According to PBEsol, HfCrAl6 in P4/mmm has an atomic volume of 15.6 Å^3/atom.
At the r2SCAN+D3(BJ) level, triclinic C$_7$H$_5$NO$_5$ in P-1, #2 shows an orientationally averaged effective hole mass (harmonic average) of 2.976 mₑ.
At the HSE06 level, tetragonal Ti$_2$MnPt$_2$CoAl$_2$ in P-4m2, #115 shows a calculated VBM–CBM gap of 0.00 eV.
According to SevenNet-0 (machine-learned potential), hexagonal Zr-Pd-Ni-Al compound Zr$_3$Pd$_2$NiAl$_3$ in P-62m, #189 (+1% strain applied along the [11-20] axis) (remark: doubtful: it relaxed to a cell whose proportions differ from the given one's by over 8%) has a strain energy of 0.120 meV/atom and a uniaxial tensile stress (negative in compression) of 0.228 GPa.